Computed values

Calculations on chalcopyrite ZnSiAs₂ with r²SCAN yield an electronic permittivity by r2SCAN of 10.92. Experiment gives it an electronic permittivity of 10.308 (in the basal plane).
With r²SCAN, we obtain for melilite-type Ca₂ZnSi₂O₇ an electronic permittivity by r2SCAN of 2.88.
With r²SCAN, we obtain for AgZnGaTe₃ (Cm) an electronic permittivity by r2SCAN of 9.46.
With r²SCAN, we obtain for MgBe₂Te₃ (Cmc2₁) an electronic permittivity by r2SCAN of 6.25.
Calculations on Mg2In2Se4S (P-3m1) with r²SCAN yield an electronic permittivity by r2SCAN of 5.84.
Calculations on K₂CuP (Cmcm) with r²SCAN yield an electronic permittivity by r2SCAN of 5.72.
With r²SCAN, we obtain for CaCuSF (P4/nmm) an electronic permittivity by r2SCAN of 5.14.
With r²SCAN, we obtain for CdMoTeO6 (P-421m) an electronic permittivity by r2SCAN of 4.46.
With r²SCAN, we obtain for Li₂Ga₂SiS₆ (Fdd2) an electronic permittivity by r2SCAN of 4.59.
With r²SCAN, we obtain for Ca₄ZrTi₃Ge₄O₂₀ (P1̄) an electronic permittivity by r2SCAN of 4.13.
Calculations on Hf3TiO8 (P-1) with r²SCAN yield an electronic permittivity by r2SCAN of 5.04.
Calculations on Al₂CS (P3̄m1) with r²SCAN yield an electronic permittivity by r2SCAN of 5.35.
Calculations on BaSr2Ti2O7 (I4/mmm) with r²SCAN yield an electronic permittivity by r2SCAN of 5.01.
With r²SCAN, we obtain for BiGaTeO₆ (P312) an electronic permittivity by r2SCAN of 4.66.
With r²SCAN, we obtain for Sr₃ZnON₂ (P4/mmm) an electronic permittivity by r2SCAN of 4.98.
Calculations on PbGeTeO₆ (P312) with r²SCAN yield an electronic permittivity by r2SCAN of 4.07.
With r²SCAN, we obtain for monoclinic Li₂CO₃ an electronic permittivity by r2SCAN of 2.34.
With r²SCAN, we obtain for AgInTe2 (I-42d) an electronic permittivity by r2SCAN of 9.79. In the lab, AgInTe2 (I-42d) shows an electronic permittivity of 6.48 (300 K, E perpendicular to [111]).
Calculations on aragonite-type LaBO₃ with r²SCAN yield an electronic permittivity by r2SCAN of 3.59.
Calculations on CuBe2GaS4 (I-4) with r²SCAN yield an electronic permittivity by r2SCAN of 5.94.
With r²SCAN, we obtain for MgSc₂O₄ (Pnma) an electronic permittivity by r2SCAN of 4.15.
With r²SCAN, we obtain for Li₂GeS₃ (Cc) an electronic permittivity by r2SCAN of 4.41.
With r²SCAN, we obtain for monoclinic LiVO₃ an electronic permittivity by r2SCAN of 3.66.
Calculations on kyanite-type Al₂GeO₅ with r²SCAN yield an electronic permittivity by r2SCAN of 3.16.
With r²SCAN, we obtain for ordered Hg₀.₂₅Cd₀.₇₅Te (P4̄3m) an electronic permittivity by r2SCAN of 8.77.
Calculations on BaHgO₂ (R3̄m) with r²SCAN yield an electronic permittivity by r2SCAN of 3.43.
Calculations on YScSe₃ (Pnma) with r²SCAN yield an electronic permittivity by r2SCAN of 8.46.
With r²SCAN, we obtain for ScSb₃S₆ (R3̄) an electronic permittivity by r2SCAN of 9.00.
With r²SCAN, we obtain for WO₃ (P2₁/c) an electronic permittivity by r2SCAN of 5.60. Measurements on WO3 (phase not stated) find an electronic permittivity of 5 (298 K, evaporated film).
Calculations on Hg₂Cd₂ZnTe₅ (I4̄m2) with r²SCAN yield an electronic permittivity by r2SCAN of 10.16.
With r²SCAN, we obtain for SrSm2O4 (Fd-3m) an electronic permittivity by r2SCAN of 3.60.
With r²SCAN, we obtain for K₂Ba₂O₃ (R3̄m) an electronic permittivity by r2SCAN of 3.48.